DFT results

* tetragonal In4PAs2Sb (space group P-42m), neutral missing phosphorus atom, relative to the pure elements, supercell of 32 atoms: r²SCAN formation energy 2.4 eV
* monoclinic ordered Zr0.5Ti0.5Se2 (space group C2/m), neutral missing selenium atom (next to 2 Ti and 1 Zr), relative to the pure elements, supercell of 36 atoms: LDA (remark: doubtful: it includes the strain energy of another functional's geometry) formation energy 1.8 eV
* monoclinic bismuth manganese nickel oxide Bi2MnNiO6 (space group P2_1/c), neutral fluorine interstitial, relative to the pure elements, supercell of 40 atoms: r2SCAN+rVV10 (remark: doubtful: it includes the strain energy of another functional's geometry) formation energy 0.4 eV
* orthorhombic niobium tungsten molybdenum selenide NbWMo2Se8 (space group Imm2), neutral missing selenium atom (site 4 of 4), relative to the pure elements, supercell of 24 atoms: r2SCAN+rVV10 (remark: doubtful: the cells may differ in a second way, such as a distortion that only some of them made, so their differences needn't come from the stated change) formation energy 3.0 eV
* trigonal Cd4Zn4S5Te3 (space group P3m1), neutral antisite zinc on the tellurium sublattice (next to 3 Cd and 1 Zn), relative to the pure elements, supercell of 48 atoms: PET-OMAD-S+D3(BJ) (machine-learned potential) formation energy 1.6 eV
* orthorhombic Ti-Ru-Zn compound Ti5Ru6Zn (space group Immm), neutral antisite zinc on the ruthenium sublattice (next to 6 Ru, 6 Ti and 2 Zn), relative to the pure elements, supercell of 24 atoms: OFR2 (remark: doubtful: it includes the strain energy of another functional's geometry) formation energy 0.8 eV
* tetragonal titanium niobium nitride Ti4NbN4 (space group I4/m), neutral missing titanium atom, relative to the pure elements, supercell of 36 atoms: PET-OMat-S (machine-learned potential) formation energy 3.6 eV
* Nb2Mo3Si10 (space group Fmmm), neutral Si-on-Mo antisite (site 1 of 2), 45-atom cell, from the pure elements: PET-MAD-S 1.6 (machine-learned potential) formation energy 4.3 eV